rev-vdW-DF2 predicts that CH3CH2CH2CH2 adsorbed on the Si-terminated TiSi(210) surface (b < c < a) (remark: this method missed its lab check) has a formation energy w.r.t. CH4(g) + H2(g) of 2.11 eV.

r2SCAN+rVV10//rev-vdW-DF2 gives the reaction PtF6* + Al* → PtF5* + AlF* on the Pt(111) surface (remark: this method puts whole depositions too far uphill) a reaction energy for separately adsorbed reactants and products of -3.24 eV.

LC-ωPBE-D3(BJ)/SMD//B3LYP-D4 with no outer waters and a literature proton hydration energy predicts that [Al(C2H4NO2)(H2O)4]²⁺(aq) ⇌ [Al(C2H4NO2)(OH)(H2O)3]⁺(aq) + H⁺(aq) (ligand, in any protonation state: glycinate) (remark: the same calculation in ωB97M-V/SMD missed its lab check; the method's mean absolute error on like measurements is 4.1 log units) has a pKa (25 °C) of 1.4.

LAK on r2SCAN geometries predicts that an O atom (bonded to 1 In and 2 Ga; 2.76 Å from the defect) at interstitial H (charge +1; as a hydroxyl; nearest metals Ga at 2.4 Å, Ga at 2.5 Å, Ga at 2.5 Å, Ga at 2.6 Å and In at 3.2 Å) in amorphous In-Ga-O with In:Ga = 1:1 (remark: such values missed their lab check; a learned potential made the glass; the sign means little, as η is near 1) has a ¹⁷O C_Q of -4.17 MHz.

HSE06 on r2SCAN geometries gives an In atom (with a share of the trapped electrons; neighbours O at 2.09, 2.14, 2.14 and 2.28 Å; nearest metal In at 3.08 Å; 1.81 Å from the defect) at an O vacancy with one H 3.8 Å away (charge -1; as H on metal; the missing O was bonded to 3 In; the metals nearest to the vacant site are In at 1.8 Å, In at 1.9 Å, In at 2.2 Å, In at 3.5 Å and In at 3.5 Å) in In2O3 in the amorphous state (remark: such values missed their lab check, which had only other elements; a learned potential made the glass; it may ionize in a larger cell; metals trap two of the electrons, and in HSE06 such forms are almost never as stable as charge +1) a C_Q(¹¹⁵In) of -224 MHz and an EFG asymmetry parameter η of 0.80.

PBEsol on HSE06 geometries gives a substitutional Al impurity at the Hf site paired with a substitutional W impurity at the Hf site in ordered Hf0.5Zr0.5O2 (space group #7) (polar orthorhombic phase, Hf and Zr in alternate (001) planes, charge 0, spin 1/2, about C1 symmetry, nucleus: O with 1 W at 1.94 Å, 1 Zr at 2.21 Å and 1 Hf at 2.24 Å, 1.94 Å from the atom with the most spin) an a_iso(¹⁷O) of 2.15 MHz, an anisotropic part b of the ¹⁷O hyperfine interaction (A∥ = a_iso + 2b) of -8.65 MHz, an eQV_zz/h at the ¹⁷O nucleus of 3.32 MHz and an atomic spin population (Voronoi partitioning) of 0.067 electrons.

LAK on r2SCAN geometries gives an O atom (bonded to 2 In and 1 Ga; 2.77 Å from the defect) at interstitial H (charge -1; as H on metal; nearest metals Ga at 1.6 Å, Ga at 1.9 Å, Zn at 3.1 Å, In at 3.1 Å and Ga at 3.4 Å) in amorphous In-Ga-Zn oxide (In:Ga:Zn = 2:1:2) (remark: such values missed their lab check; a learned potential made the glass; usually not the lowest form at this charge; includes a lasting rearrangement of the glass) a ¹⁷O C_Q of 5.92 MHz.

HSE06 predicts that an O vacancy near the interface of Al2O3 on As-terminated In0.5Ga0.5As(001) (1.3 Å into the amorphous Al2O3 from interface 2, the lower As-terminated (001) face of In0.5Ga0.5As against Al2O3, at a site bonded to 3 Al) (remark: one site in one model; one charge is only metastable; includes a wider rearrangement of the stack; not converged with the cell's size; a lower structure may be missing; this method missed its lab check) has an Et − Ev (+2/+1), In0.5Ga0.5As of 1.14 eV, an Ec − E(+2/+1), In0.5Ga0.5As of -0.62 eV, an ε(+2/+1) − E_VBM, a-Al2O3 of 4.77 eV and a thermodynamic transition level (+2/+1), energy below the conduction band minimum of amorphous Al2O3 of 0.67 eV.

rev-vdW-DF2 predicts that the band of the rock of CH3 bonded to N (the 2nd highest in wavenumber of 3 such; 3 modes per cell) at the reacting site after the step O-H* + Hf(NMe2)4 → O-Hf(NMe2)3* + HNMe2 on (2×1)-reconstructed Ge(100) surface with each dimer capped by one OH and one H and all OH on the same side of the row (cell area 1.3 nm²) (remark: not checked against measurements; the product may have lower forms) has an IR band intensity per simulation cell (electric field along the surface normal) of 2.6 km/mol.

HSE06 ΔSCF on HSE06+D3(BJ) geometries predicts that an O atom (bonded to 3 Hf at 2.15 to 2.31 Å; 0.0 Å from the defect's centre; 2.0 Å into the amorphous HfO2 from the interface) at an O dangling bond (backed by three Hf) (charge -1; 2.0 Å into the amorphous HfO2 from the interface) in a stack of amorphous HfO2 on monolayer MoS2 (remark: atoms' shifts narrowly missed their lab check; one small model of the interface) has an O 1s binding energy shift with respect to the same atom without the defect of -2.52 eV.

RPBE//r2SCAN+rVV10 gives a rearranged form of α-cristobalite SiO2(101) with NH2, after adsorbing 0.6 HCl per nm² (1.63 nm² cell) (remark: the surface is metastable, as it has a lower form) a change in the vacuum level from the unmodified surface, with potentials aligned deep in the slab of 1.00 eV.

r2SCAN molecular dynamics gives the recoil ejection of Ge from the surface of bare (100) face of Si0.5Ge0.5 reconstructed into a p(2×2) pattern of tilted dimers (0 K, 1.22 nm² cell, one trajectory: Ge kicked outward along the normal with 9.73 eV, 3 Ge-Ge and 1 Ge-Si bonds to the surface, 1.50 Å below the topmost atom) a largest force drawing Ge back toward the surface of 3.23 eV/Å, a vertical rise Δz of Ge at maximum force of 0.78 Å, an exit angle relative to the surface normal as the germanium breaks free of 31 °, a lateral kinetic energy of the Ge atom as it clears the surface of 0.27 eV, an instantaneous kinetic energy of the substrate atoms as the Ge breaks clear of 1.12 eV and a largest substrate-atom displacement u_max at the instant the emitted Ge gets clear of 1.29 Å.